{"formula": "Ge-doped t-ZrO₂ (P42/nmc) with 6.25% cation substitution and 3.12% of O sites vacant, the vacancies left uncompensated", "case": "fully relaxed, single Zr₃₀Ge₂O₆₂ SQS", "xc": "r²SCAN+rVV10", "cell volume divided by the number of cation sites [Å3]": 33.52}
{"formula": "polar orthorhombic (Pca21) HfO₂ with Sr on 3.12% of the cation sites and compensating vacancies on 1.56% of the O sites", "case": "biaxially strained (0%) (001) film, single Hf₃₁SrO₆₃ SQS, coherent polarization reversal by exchange of the polar and nonpolar spacer layers", "xc": "r²SCAN+rVV10", "remark": "the band's highest image may be no saddle", "transition-state volume per cation [Å3]": 33.40, "calculated energy band gap (at the transition state) [eV]": 4.47}